| Compound | Symmetry | System | Method | Formation energy [eV] |
|---|---|---|---|---|
| trigonal calcium manganese antimonide CaMn2Sb2 | P-3m1 | neutral Ca-on-Sb antisite defect (Ca_Sb), biaxial ε∥ = -2.4%, (0001) plane in the ordered lattice's basis, cell size 30 atoms, μi at pure-element values | MACE-MPA-0 (machine-learned potential) | 3.04 |